## methylated a-SiO2 (SiOCH model) with 2.8 Si-CH3 and 1.4 OH per nm², RuO4 adsorbed on a full inhibitor layer of 1,3-dimethylimidazol-2-ylidene (bound by IMe + H* → C5H9N2*; 0.7 per nm²), 1.45 nm² cell
transition-state theory on rev-vdW-DF2//r²SCAN+rVV10 results
remark: not checked against measurements; one patch of a glass that a learned potential made; the slab may have a lower form; with estimated vibrations
log10 k_des (k_des in s⁻¹) for desorption of the intact molecule at 150 °C: 12.6

## clean (001) surface of C54-type TiSi2, HfCl4 adsorbed on a full inhibitor layer of ethanol (bound by EtOH → C2H5O* + H*; 5.1 per nm²), 1.57 nm² cell
transition-state theory on optB88-vdW//r²SCAN+rVV10 results
remark: not checked against measurements; the slab has a lower form; with estimated vibrations
log10 k_des (k_des in s⁻¹) for desorption of the intact molecule at 150 °C: 12.3